DFT results

According to DFT (r2SCAN), monoclinic Bi2Pt2Sr (P21/m) (remark: with spin-orbit coupling) has an energy relative to the most stable decomposition products of 43 meV per atom. At the DFT (r2SCAN) level, orthorhombic W3Sc2Ge4 (Pnma) (remark: with spin-orbit coupling) shows an energy relative to the most stable decomposition products of 36 meV per atom. According to r²SCAN+rVV10, orthorhombic HfGeTe3 (Pnma) (remark: with spin-orbit coupling) has an energy relative to the most stable decomposition products of 43 meV per atom. According to DFT (r2SCAN), hexagonal Au3La (P63/mmc) (remark: with spin-orbit coupling) has an energy relative to the most stable decomposition products of 53 meV per atom. According to DFT (r2SCAN), tetragonal Pt3CaAs (P4/nmm) (remark: with spin-orbit coupling) has an energy relative to the most stable decomposition products of 34 meV per atom. At the DFT (r2SCAN) level, hexagonal Ru3Nb (P63/mmc) shows an energy relative to the most stable decomposition products of 56 meV per atom and a D(E_F) of 1.39 per eV per atom. At the r²SCAN+rVV10 level, zinc-blende CuI (remark: with spin-orbit coupling) shows an energy relative to the most stable decomposition products of 34 meV per atom. According to DFT (r2SCAN), BiInO3 (Pna21) (remark: with spin-orbit coupling) has an energy relative to the most stable decomposition products of 33 meV per atom.